Simulation summary

crystal & space group & system & functional & result \\
\hline
LaRhIn2 & Cmcm & - & r²SCAN+rVV10 & ratio of the second-greatest to the greatest of the three principal plasma energies 0.93; share of sunlight that a flat surface absorbs 47 %; transmittance of daylight through a film 10 nm thick 21 %; plasmonic quality −ε1/ε2 at 633 nm 0.00; reflectance at 633 nm 51 %; contrast of the reflectance between polarisations at 633 nm 11 points \\
rhombohedral CrHo₃O₆ & R3̄, rhombohedral & (0001) surface plane & r2SCAN meta-GGA & surface energy 1.52 J/m2 \\